We ran r2SCAN+rVV10 on Br1 Cl2 Cu3 (I4/mmm, no. 139) and found that its formation energy is -0.36 eV atom⁻¹.
We ran r2SCAN+U on Cr2 O11 V8 (P1̄, no. 2) and found that its formation energy is -2.16 eV atom⁻¹.
When YCdO2Cl (P2/m) is calculated with r2SCAN+U, the formation energy is -2.58 eV atom⁻¹.
When Ca1 Cd1 F4 (I4₁/amd, no. 141) is calculated with r²SCAN, the formation energy is -3.37 eV atom⁻¹.
When Na3Mn(CO3)As (P21) is calculated with r²SCAN, the formation energy is -1.44 eV atom⁻¹.
When Au2 Cu1 O4 Rh1 (R3̄m, no. 166) is calculated with r²SCAN, the formation energy is -0.52 eV atom⁻¹.
When NiV2O6 (P21/c) is calculated with PBEsol, the formation energy is -1.99 eV atom⁻¹.
We ran r2SCANh on NaBi3O4Cl2 (Amm2) and found that its formation energy is -1.50 eV atom⁻¹.
We ran HSE06+D3 on F3 K4 Nb1 S2 (R3m, no. 160) and found that its formation energy is -2.31 eV atom⁻¹.
We ran r2SCAN+U on CeNb2O6 (Pnma) and found that its formation energy is -3.28 eV atom⁻¹.
We ran r²SCAN on NaClO4 (I-42m) and found that its formation energy is -0.65 eV atom⁻¹. Experimentally, NaClO4 (Cmcm) has a formation enthalpy of -386 kJ/mol (298 K).
When Sr2Au6Zn3 (R-3c) is calculated with r²SCAN, the formation energy is -0.59 eV atom⁻¹.
When KCaMnO4 (Fdd2) is calculated with r²SCAN, the formation energy is -2.30 eV atom⁻¹.
When Cl1 H3 Si1 (Cmc2₁, no. 36) is calculated with r2SCAN+D4, the formation energy is -0.37 eV atom⁻¹.
We ran r²SCAN on Fe5 Rh3 (Im3̄m, no. 229) and found that its formation energy is -0.21 eV atom⁻¹.
When Ba4 Mn3 Mo1 O12 (R3m, no. 160) is calculated with r2SCAN+U, the formation energy is -2.60 eV atom⁻¹.
When Ge1 La1 Ru1 (P4/nmm, no. 129) is calculated with PBE, the formation energy is -0.68 eV atom⁻¹.
When Ca1 Cu1 La1 O4 (I4mm, no. 107) is calculated with r²SCAN, the formation energy is -2.50 eV atom⁻¹.
We ran r2SCAN+rVV10 on Bi3 Lu1 Th5 (I4/mmm, no. 139) and found that its formation energy is -0.53 eV atom⁻¹.
We ran r²SCAN on Sn (C2/m) and found that its formation energy is 0.05 eV atom⁻¹. Experiment gives Sn (grey, Fd-3m) a formation enthalpy of -2.19 kJ/mol (298 K).
We ran r²SCAN on Co6 Ge6 Ti1 (P6/mmm, no. 191) and found that its formation energy is -0.14 eV atom⁻¹.
We ran r²SCAN on Na2ZnSn5 (C2) and found that its formation energy is -0.15 eV atom⁻¹.
We ran r²SCAN on Fe5 Hf1 (F4̄3m, no. 216) and found that its formation energy is -0.13 eV atom⁻¹.
We ran PBE on FeCrO3 (R-3) and found that its formation energy is -1.61 eV atom⁻¹.